According to ωB97M-V//r2SCAN+rVV10, the reaction O-[C3H9Si]* + ZnEt2 → O-ZnEt* + [C3H9Si]Et (ZnEt2 = diethylzinc) at a full inhibitor layer of (dimethylamino)trimethylsilane (bound by SiMe3(NMe2) + H* → SiC3H9* + C2H7N; 2.5 per nm²) on amorphous HfO2 with 6.7 OH/nm² (1.19 nm² surface unit cell) (remark: not checked against measurements; one patch of a glass that a learned potential made) has an apparent activation energy relative to the separated reactants of 1.46 eV, an activation energy from the adsorbed state of 2.15 eV, a ΔEr for forming the adsorbed products from the non-interacting reactants of -0.80 eV and a reaction energy from the separated reactants to the separated products of 0.10 eV.